Al2Sc in Fd-3m, free-standing 1.83 nm thick (100) film, 19 atomic layers, both faces Al-terminated, 300 K, current along the more conductive in-plane <110> axis by RPBE on rescaled r²SCAN geometries (remark: not checked against measurements) -> ballistic conductance per unit width 8.36 G₀/nm, ballistic Landauer conductance per cross-sectional area G/A 0.350 ×10¹⁵ S/m², ballistic G/A as a fraction of the bulk value 0.657, bulk-normalized conductivity (CRTA, same τ as bulk) 0.463
PtAl in #198, freestanding 1.22 nm (100) film, 10 atomic planes, top and bottom Al/Pt-terminated and truncated 0.92 Å above the next Al/Pt plane, ordered H adatoms on the top face at a coverage of 4.2 nm⁻², 300 K, in-plane transport along the less conducting <100> axis by PBEsol on rescaled r²SCAN geometries (remark: not checked against measurements) -> ballistic conductance per unit width for a Fermi level shift of -0.2 eV 4.15 G₀/nm, ballistic conductance per unit width for a Fermi level shift of -0.1 eV 4.02 G₀/nm, ballistic conductance per unit width for a Fermi level shift of +0.1 eV 4.92 G₀/nm, ballistic conductance per unit width for a Fermi level shift of +0.2 eV 5.11 G₀/nm
Ni2Al3 in #164, freestanding 1 nm (11-20) film, conduction along [0001] at 300 K, 5 atomic planes thick by r²SCAN (remark: not checked against measurements) -> ballistic conductance per unit width for a Fermi level shift of -0.2 eV 8.32 G₀/nm, ballistic conductance per unit width for a Fermi level shift of -0.1 eV 7.73 G₀/nm, ballistic conductance per unit width for a Fermi level shift of +0.1 eV 6.46 G₀/nm, ballistic conductance per unit width for a Fermi level shift of +0.2 eV 6.49 G₀/nm
Re in P63/mmc, free-standing 0.48 nm thick (10-10) film, 4 atomic layers, both faces Re-terminated and cut 0.80 Å above the next layer, 300 K, current along [0001] by PBEsol on rescaled r²SCAN geometries (remark: not checked against measurements) -> ballistic conductance per unit width 7.14 G₀/nm, ballistic Landauer conductance per cross-sectional area G/A 1.16 ×10¹⁵ S/m², ballistic G/A as a fraction of the bulk value 0.757, bulk-normalized conductivity (CRTA, same τ as bulk) 0.662
CoSi in #198, freestanding 1.75 nm (100) film, 32 atomic planes, top and bottom Co/Si-terminated and truncated 0.87 Å above the next Co/Si plane, ordered F adatoms on the top face at a coverage of 5.2 nm⁻², 300 K, in-plane transport along the less conducting <100> axis by r²SCAN (remark: not checked against measurements; magnetic here, unlike the bulk, perhaps spuriously; functionals differ widely on its moments) -> ballistic conductance per unit width 3.51 G₀/nm, ballistic Landauer conductance per cross-sectional area G/A 0.155 ×10¹⁵ S/m², ballistic G/A as a fraction of the bulk value 2.36, bulk-normalized conductivity (CRTA, same τ as bulk) 2.28, majority-spin fraction of the ballistic conductance 44 %, G_bal/G_bal,clean along the same crystal direction 1.08
NbP in #109, freestanding 0.67 nm (100) film, 4 atomic layers thick, top surface covered by an ordered nitrogen overlayer at 2.6 atoms nm⁻², T = 300 K, current ∥ [001] by PBEsol + non-self-consistent spin-orbit coupling on rescaled r²SCAN geometries (remark: not checked against measurements; functionals differ widely on its moments) -> ballistic conductance per unit width for a Fermi level shift of -0.2 eV 1.11 G₀/nm, ballistic conductance per unit width for a Fermi level shift of -0.1 eV 1.56 G₀/nm, ballistic conductance per unit width for a Fermi level shift of +0.1 eV 2.20 G₀/nm, ballistic conductance per unit width for a Fermi level shift of +0.2 eV 1.99 G₀/nm
WC in #187, freestanding 0.71 nm (0001) film, 5-atomic-layer slab, W termination on both surfaces, ordered F overlayer adsorbed on the upper one at a coverage of 6.8 atoms/nm², 300 K, current ∥ [1-100] by PBEsol on rescaled r²SCAN geometries (remark: not checked against measurements) -> ballistic conductance per unit width 5.99 G₀/nm, ballistic Landauer conductance per cross-sectional area G/A 0.657 ×10¹⁵ S/m², ballistic G/A as a fraction of the bulk value 2.17, bulk-normalized conductivity (CRTA, same τ as bulk) 1.54, G_bal/G_bal,clean along the same crystal direction 1.05
Au in #225, freestanding 0.71 nm (111) film, 3 atomic layers thick, top surface covered by an ordered nitrogen overlayer at 6.8 atoms nm⁻², T = 300 K, current ∥ [1-21] by r²SCAN (remark: not checked against measurements; the adsorbed layer is unstable against desorbing as molecules) -> ballistic conductance per unit width for a Fermi level shift of -0.2 eV 5.28 G₀/nm, ballistic conductance per unit width for a Fermi level shift of -0.1 eV 5.50 G₀/nm, ballistic conductance per unit width for a Fermi level shift of +0.1 eV 5.10 G₀/nm, ballistic conductance per unit width for a Fermi level shift of +0.2 eV 3.82 G₀/nm
Pt in Fm-3m, free-standing 1.13 nm thick (111) film, 5 atomic layers, with 7.5 N atoms/nm² adsorbed in an ordered layer on the top face, 300 K, current along [10-1] by GGA-PBEsol (remark: not checked against measurements; the adsorbed layer is unstable against desorbing as molecules) -> ballistic conductance per unit width 18.4 G₀/nm, ballistic Landauer conductance per cross-sectional area G/A 1.26 ×10¹⁵ S/m², ballistic G/A as a fraction of the bulk value 0.589, bulk-normalized conductivity (CRTA, same τ as bulk) 0.383, G_bal/G_bal,clean along the same crystal direction 0.647
Nb in Im-3m, free-standing 1.82 nm thick (111) film, 19 atomic layers, 300 K, current along [10-1] by RPBE on rescaled r²SCAN geometries (remark: not checked against measurements; functionals differ widely on its moments) -> ballistic conductance per unit width 15.1 G₀/nm, ballistic Landauer conductance per cross-sectional area G/A 0.640 ×10¹⁵ S/m², ballistic G/A as a fraction of the bulk value 0.349, bulk-normalized conductivity (CRTA, same τ as bulk) 0.152
Os2Al3 in #139, freestanding 0.88 nm (110) film, conduction along [1-1-1] at 300 K, 4 atomic planes thick by r²SCAN (remark: not checked against measurements) -> ballistic conductance per unit width 5.93 G₀/nm, ballistic Landauer conductance per cross-sectional area G/A 0.523 ×10¹⁵ S/m², ballistic G/A as a fraction of the bulk value 1.74, bulk-normalized conductivity (CRTA, same τ as bulk) 1.27
Co in #194, freestanding 0.79 nm (0001) film, 4 atomic layers thick, top surface covered by an ordered hydrogen overlayer at 9.6 atoms nm⁻², T = 300 K, current ∥ [1-100] by r²SCAN on rescaled PBEsol geometries (remark: not checked against measurements) -> ballistic conductance per unit width for a Fermi level shift of -0.2 eV 9.68 G₀/nm, ballistic conductance per unit width for a Fermi level shift of -0.1 eV 9.31 G₀/nm, ballistic conductance per unit width for a Fermi level shift of +0.1 eV 10.0 G₀/nm, ballistic conductance per unit width for a Fermi level shift of +0.2 eV 11.3 G₀/nm
PtAl2 in Fm-3m, free-standing 0.21 nm thick (110) film, 1 atomic layer, 300 K, current along [1-10] by PBEsol on rescaled r²SCAN geometries (remark: not checked against measurements) -> ballistic conductance per unit width for a Fermi level shift of -0.2 eV 2.69 G₀/nm, ballistic conductance per unit width for a Fermi level shift of -0.1 eV 3.06 G₀/nm, ballistic conductance per unit width for a Fermi level shift of +0.1 eV 3.75 G₀/nm, ballistic conductance per unit width for a Fermi level shift of +0.2 eV 4.11 G₀/nm
Ni in #225, freestanding 1.2 nm (111) film, conduction along [10-1] at 300 K, 6 atomic planes thick by RPBE on rescaled PBEsol geometries (remark: not checked against measurements) -> ballistic conductance per unit width 24.6 G₀/nm, ballistic Landauer conductance per cross-sectional area G/A 1.55 ×10¹⁵ S/m², ballistic G/A as a fraction of the bulk value 0.890, bulk-normalized conductivity (CRTA, same τ as bulk) 0.876, majority-spin fraction of the ballistic conductance 33 %
Pt2Si in #139, freestanding 1.22 nm (112) film, conduction along [1-10] at 300 K, 6 atomic planes thick by r²SCAN (remark: not checked against measurements) -> ballistic conductance per unit width for a Fermi level shift of -0.2 eV 7.02 G₀/nm, ballistic conductance per unit width for a Fermi level shift of -0.1 eV 7.07 G₀/nm, ballistic conductance per unit width for a Fermi level shift of +0.1 eV 6.06 G₀/nm, ballistic conductance per unit width for a Fermi level shift of +0.2 eV 6.56 G₀/nm
TaP in I41md, free-standing 1.14 nm thick (001) film, 8 atomic layers, unlike faces with the top one Ta-terminated, with 9 O atoms/nm² adsorbed in an ordered layer on the top face, 300 K, current along the less conductive in-plane <100> axis by r²SCAN (remark: not checked against measurements) -> ballistic conductance per unit width 4.26 G₀/nm, ballistic Landauer conductance per cross-sectional area G/A 0.290 ×10¹⁵ S/m², ballistic G/A as a fraction of the bulk value 5.67, bulk-normalized conductivity (CRTA, same τ as bulk) 4.94